Relaxed structures from a DFT study of the aqueous cleavage of the Si-O bond of Si(OSiH3)3-OH (a cluster model of SiO2) by H2F3⁻; 3 further explicit waters

They can include metastable forms and fragments. Learned potentials proposed many of the starting structures.

The reactants' complex (3 F, 18 H, 7 O and 4 Si atoms, charge -1, singlet), relaxed in B3LYP-D4 in a continuum of water:
32
pbc="F F F"
Si -1.372 1.672 -3.489
O -0.277 1.064 -2.421
Si 0.087 0.611 -0.903
O -0.399 -0.921 -0.694
Si -0.848 -2.371 -1.327
O -0.648 1.573 0.167
Si -1.936 2.409 0.758
O 1.697 0.696 -0.699
F 2.598 2.089 1.219
F -2.353 -0.587 2.109
F 1.37 1.471 3.048
O 2.986 -1.713 -0.324
O -0.061 -0.775 2.867
O 1.297 -2.72 1.574
H -2.325 2.557 -2.774
H -0.641 2.445 -4.518
H -2.112 0.559 -4.129
H 0.354 -3.152 -1.702
H -1.626 -3.104 -0.303
H -1.686 -2.151 -2.531
H -3.206 1.783 0.323
H -1.849 2.442 2.234
H -1.876 3.795 0.233
H 2.067 1.272 0.039
H 1.839 -3.22 2.203
H 1.96 1.776 2.175
H 2.556 -0.848 -0.524
H 2.917 -2.222 -1.146
H 0.467 0.059 2.879
H 0.468 -1.45 2.366
H 1.933 -2.39 0.889
H -1.384 -0.647 2.398
